Simulation summary

Q: What does rev-vdW-DF2 give for the reaction Sc(CH3)Cp2* → ScCp2* + CH3* on Al/Sc-terminated Al3Sc(111) (remark: the barrier may be far too high, as the path may not begin at the reactant's lowest pose; the saddle is mainly another motion than the bond's breaking)?
A: The TS Sc···C distance (bond cleavage) is 2.58 Å, the magnitude of the TS imaginary frequency with the slab atoms held fixed is 39 cm⁻¹, the Bader charge on the adsorbate in the transition state (net) is -0.24 e and the ZPE difference between transition state and initial state is -0.03 eV.